| formula | system | functional | remark | E(+3/+2) − E_V in terms of the 4H-SiC valence band edge [eV] |
|---|---|---|---|---|
| a Si vacancy with added 3 H near the interface of nitrided SiO2 on 4H-SiC(11-20) | 2.2 Å into the 4H-SiC from interface 1 | TASK | one site in one model; a metastable level in HSE06; the defect moves or rebonds away from this site; includes a wider rearrangement of the stack; its depth differs with its charge; the same calculation in HSE06 missed its lab check | 0.16 |